DFT results

Formula & System & Theory & Remark & Result \\
\hline
MnP-type NiSi with Ti substituted on Ni sites at the (111) twin boundary & substitutional at the most compressed Ni site, one solute per 1.14 nm² & DFT-r2SCAN & not checked against measurements & segregation energy from a substitutional site in bulk NiSi (negative if bound) 0.30 eV \\
Al(acac)Cl adsorbed on Al-terminated NiAl(100) & acac: acetylacetonate & RPBE//rev-vdW-DF2 & the same calculation in rev-vdW-DF2 missed its lab check & formation energy (against Al(s), CH4(g), H2O(g), HCl(g) and H2(g)) 2.12 eV \\
adsorbate-free Co(0001) surface & ordered monolayer of the thiol C12H10S (R-SH → RS* + ½ H2, R = biphenyl-4-yl), areal density 4.76 nm⁻², 2-molecule supercell & BEEF-vdW on rev-vdW-DF2 geometries & this kind of calculation missed its lab check; such changes were mostly too negative & change in work function on coating -1.64 eV \\
O-vacancy–2F complex near the interface of a SiO2 overlayer on the polar Al0.25Ga0.75N faces & 1.0 Å into amorphous SiO2 from interface 1 (metal-polar Al0.25Ga0.75N(0001)/SiO2) & TASK & one site in one model; one charge is only metastable; the same calculation in HSE06 missed its lab check & transition level above valence band of Al0.25Ga0.75N (+1/0) -1.28 eV \\
4H-SiC(0001), with one OH on each top Si atom & reaction O-H* + Si2Cl6 → O-Si(SiCl3)Cl2* + HCl (first ligand exchange; SiCl3 = trichlorosilyl), 0.98 nm² cell & transition-state theory on HSE06-D3(BJ)//r2SCAN+rVV10 with a ωB97M-V cluster correction & r2SCAN+rVV10 missed its lab check on barriers; on the hexagonally stacked one of this polytype's two terraces & log10 of the rate constant of crossing the barrier in s⁻¹ (from the adsorbed state, 300 °C) -3.8; log10 of the rate constant of crossing the barrier in s⁻¹ (from the adsorbed state, 400 °C) -1.6 \\
interstitial H near the HfO2/Ge(001) interface & 0.2 Å into the Ge from interface 1, the upper (001) face of Ge against HfO2, bonded to 1 O at charge +1, bonded to 1 O at charge -1 & DFT-HSE06 & one site in one model; the H stays a proton, with its electrons on the stack's own atoms & net spin moment (charge state -1) 0.00 μB; length of the H atom's shortest bond, to O (charge state -1) 0.960 Å; intrinsic atomic orbital (IAO) charge of the H atom (charge state -1) 0.36 e \\
Ga/Y co-doped zinc-blende AlN (4.17% Ga and 4.17% Y, as fractions of cation sites) & stress-free, Al44Ga2Y2N48 SQS supercell, one configuration & DFT-PBEsol & not checked against measurements & energy relative to the wurtzite phase 47.6 meV per formula unit \\
a Si vacancy near the interface of SiO2 on 4H-SiC(1-100) & 1.9 Å into the 4H-SiC from interface 1, at a site bonded to 4 C & DFT-r2SCAN & one site in one model; a metastable level in HSE06; the same calculation in HSE06 missed its lab check & transition level above valence band of 4H-SiC (-1/-2) 2.04 eV \\